First-principles data

At the PET-MAD-S 1.6 (machine-learned potential) level, B3 MgSe (+2.25% (111) biaxial strain, out-of-plane dimension fixed) (remark: without LO-TO splitting) shows a highest-frequency Γ mode without LO–TO splitting of 261 cm-1. At the r2SCAN+SOC level, tetragonal LiCu₂BiS₄ (space group I4̄2m, no. 121) shows an enthalpy of formation of -0.46 eV atom⁻¹. At the r2SCAN level, tetragonal CaZnSi₂N₄ (space group I4̄, no. 82) shows an electron effective mass of 0.35 mₑ. According to HSE06, trigonal LaPtSbO₆ (space group P312, no. 149) has an enthalpy of formation of -1.88 eV atom⁻¹.